Q: What does rev-vdW-DF2 give for Zr substituting for Ca in CaYAuSn in F-43m (25% Zr)?
A: The DOS within ~0.4 eV of E_F is 0.601 states/eV per atom.

Task: estimate the PBEsol result for neutral Co on the Ag site (Co_Ag) (next to 2 Co and 6 Sn) in Sn₄CuAg₂Co in P2/m (32-site supercell).
Answer: DOS within ~0.4 eV of E_F 0.547 states/eV per atom

Task: estimate the optB88-vdW result for TiAu8 in I4/mmm.
Answer: DOS within ~0.4 eV of E_F 0.723 states/eV per atom

Q: What does r²SCAN-L give for a Lu dopant on a Pt site (Lu_Pt) in Cr3Si-type PtNb₃ (site fraction 1/8)?
A: The DOS within ~0.4 eV of E_F is 1.042 states/eV per atom.

Task: estimate the r²SCAN result for neutral Au on the In site (Au_In) (site 5 of 6) in Sn₃Au₅In₆Ag in P1 (30-site supercell).
Answer: DOS within ~0.4 eV of E_F 0.336 states/eV per atom

Task: estimate the PBEsol result for Sn₂SiGe₄C in Pm.
Answer: DOS within ~0.4 eV of E_F 0.192 states/eV per atom and mixing enthalpy with respect to Pm Sn₂Ge₅C and Pm Sn₂Si₅C -14.94 meV atom⁻¹

Q: What does PBEsol give for a W dopant on a Zr site (W_Zr) (site 1 of 2) in ordered Zr₀.₆Ti₀.₄N in C2/m (site fraction 1/15)?
A: The DOS within ~0.4 eV of E_F is 0.379 states/eV per atom.

Q: What does r²SCAN+SOC give for Sn₃Ag₇Au₂ in Amm2 (remark: doubtful)?
A: The DOS within ~0.4 eV of E_F is 0.303 states/eV per atom.

Task: estimate the r²SCAN+SOC result for GaCu₂CaGe in Imm2.
Answer: DOS within ~0.4 eV of E_F 0.353 states/eV per atom

Q: What does HSE06 give for a neutral Sn-on-Cu antisite in PdCuSn in I4/mmm (30-atom cell)?
A: The DOS within ~0.4 eV of E_F is 0.260 states/eV per atom.

Task: estimate the PBEsol result for LaPt4CuGa2 in R-3m.
Answer: DOS within ~0.4 eV of E_F 0.415 states/eV per atom

Q: What does HSEsol give for neutral Ru on the Ir site (Ru_Ir) in IrRu₂Hf₃ in P4/mmm (24-site supercell)?
A: The DOS within ~0.4 eV of E_F is 0.347 states/eV per atom.